Calculated properties

[r²SCAN+D3(BJ)] S (P3221): ρ_calc = 2.236 g/cm^3, ⟨d_NN⟩ = 2.056 Å, a = 7.536 Å, shortest interatomic distance involving S = 2.053 Å [lab value: S (rhombic α, Fddd): density 2.07 g/cm³ (293 K)]
[PBE] ZnGa2S4 (Ama2): ρ_calc = 3.614 g/cm^3, ⟨d_NN⟩ = 2.309 Å, a = 7.600 Å, unit cell dimension b = 7.602 Å, c = 10.60 Å [lab value: ZnGa2S4 (thiogallate, I-4): density 3.8 g/cm³]
[PBE] GaAlSc2N4 (Pm, monoclinic): ρ_calc = 3.935 g/cm^3, ⟨d_NN⟩ = 1.976 Å, a = 5.891 Å, unit cell dimension b = 3.360 Å, c = 10.35 Å, cell angle beta (conventional cell) = 90.32 deg
[PBE] SrAs2O6 (P-31m, trigonal): ρ_calc = 4.734 g/cm^3, ⟨d_NN⟩ = 1.946 Å, a = 4.954 Å, c = 5.505 Å, average Sr-site bond length (6 nearest neighbors) = 2.545 Å [lab value: a = 4.85, c = 5.41 Å (PbSb2O6 type)]